DFT results

r²SCAN on r²SCAN+rVV10 geometries gives a surface S atom (bonded to H and Zn; accepting 2 H bonds from S, donating an H bond to S; level with the surface's top heavy atom; one of 2 alike) of zinc-blende ZnS(110), with one H2S for each top Zn, a third of them split into SH and H (remark: the surface is metastable, as it has a lower form) a Bader charge of S (ground state) of -0.44 e, a Bader charge of S (with the core hole, counting its charge) of -0.34 e and a range of the initial-state S 2p3/2 shifts over the like atoms (highest less lowest) of 0.28 eV. r2SCAN predicts that interstitial sulfur (S_i) in iridium (Fm-3m) (most stable site, S next to 6 Ir) has a Bader charge of S of -0.19 e and a Bader volume of S of 9.4 Å³.